First-principles data

CsNa₂SbSe₃S in #8 was studied in PET-OMat-S (machine-learned potential), where its transverse speed of sound in a polycrystal equals 1.483 km/s and its elastic Debye temperature equals 152.0 K.
Al4P3As in Pmm2 was studied in hybrid DFT (HSE06), where its transverse speed of sound in a polycrystal equals 4.279 km/s and its elastic Debye temperature equals 512.9 K.
Within hybrid DFT (HSE06), Ir₄In₄AlB in #12 is found to have a transverse speed of sound in a polycrystal of 2.338 km/s and an elastic Debye temperature of 304.8 K.
ordered W₀.₅Mo₀.₅Ru in #47 was studied in optPBE-vdW, where its transverse speed of sound in a polycrystal equals 3.002 km/s and its elastic Debye temperature equals 405.4 K.
Within PET-OMAD-S (machine-learned potential), TaV3Pt4 in I4/mmm is found to have a transverse speed of sound in a polycrystal of 3.056 km/s and an elastic Debye temperature of 416.0 K.
Within DFT-PBEsol, FeMnO3 in R-3 is found to have a transverse speed of sound in a polycrystal of 3.603 km/s and an elastic Debye temperature of 570.2 K.
Na₃Ag₃SbAs in #160 was studied in PET-OMat-S+D3(BJ) (machine-learned potential), where its transverse speed of sound in a polycrystal equals 1.493 km/s and its elastic Debye temperature equals 174.7 K.
Within MACE-MPA-0 (machine-learned potential), Zr3Mn3Co3Si2Ge in Imm2 is found to have a transverse speed of sound in a polycrystal of 2.986 km/s and an elastic Debye temperature of 415.1 K.
Within DFT-PBEsol, CsRb₃AuBr₃ in #38 is found to have a transverse speed of sound in a polycrystal of 1.221 km/s and an elastic Debye temperature of 117.0 K.
KCaYF₆ in #174 was studied in HISS, where its transverse speed of sound in a polycrystal equals 3.180 km/s and its elastic Debye temperature equals 446.3 K.
Cd₃SeSTe in #20 was studied in DFT (LDA), where its transverse speed of sound in a polycrystal equals 1.697 km/s and its elastic Debye temperature equals 186.8 K.
Within PET-OMat-S+D3(BJ) (machine-learned potential), Mg3Zn3S2Te4 in P1 is found to have a transverse speed of sound in a polycrystal of 2.047 km/s and an elastic Debye temperature of 228.0 K.
Within hybrid DFT (HSE06), Sr₂AgMg in #38 is found to have a transverse speed of sound in a polycrystal of 1.662 km/s and an elastic Debye temperature of 166.8 K.
ordered MgTe₀.₂₅S₀.₇₅ in #8 was studied in DFT-PBEsol, where its transverse speed of sound in a polycrystal equals 2.372 km/s and its elastic Debye temperature equals 272.3 K.
Cd₂SnPbSb₄ in #82 was studied in MACE-MPA-0 (machine-learned potential), where its transverse speed of sound in a polycrystal equals 1.337 km/s and its elastic Debye temperature equals 135.4 K.
Within PET-OMAD-S (machine-learned potential), Ta₄NbW in #38 is found to have a transverse speed of sound in a polycrystal of 1.498 km/s and an elastic Debye temperature of 195.5 K.
Within CAM-B3LYP, ordered Mg₀.₂₅Cd₀.₂₅Zn₀.₅Se₀.₂₅S₀.₇₅ in #8 is found to have a transverse speed of sound in a polycrystal of 2.633 km/s and an elastic Debye temperature of 309.5 K.
Within DFT-PBEsol, ordered Zr₀.₅Ti₂.₅Sn in #139 is found to have a transverse speed of sound in a polycrystal of 2.535 km/s and an elastic Debye temperature of 323.2 K.
Ca₆CuAu₂Bi₃ in #71 was studied in PET-OMat-S (machine-learned potential), where its transverse speed of sound in a polycrystal equals 1.783 km/s and its elastic Debye temperature equals 195.3 K.
Within DFT-PBEsol, Hf₃SnS₈ in #3 is found to have a transverse speed of sound in a polycrystal of 2.541 km/s and an elastic Debye temperature of 303.4 K.
Within DFT-PBEsol, YTi₂AlC in #123 is found to have a transverse speed of sound in a polycrystal of 4.448 km/s and an elastic Debye temperature of 571.7 K.
Sn₂Ge₅C in #35 was studied in PET-MAD-S 1.6 (machine-learned potential), where its transverse speed of sound in a polycrystal equals 2.626 km/s and its elastic Debye temperature equals 309.0 K.
Within PET-OMAD-S (machine-learned potential), KNa₂Au₃C₆ in #12 is found to have a transverse speed of sound in a polycrystal of 2.033 km/s and an elastic Debye temperature of 249.3 K.
Within DFT-PBEsol, Cd₅PbSe₆ in #12 is found to have a transverse speed of sound in a polycrystal of 2.020 km/s and an elastic Debye temperature of 235.7 K.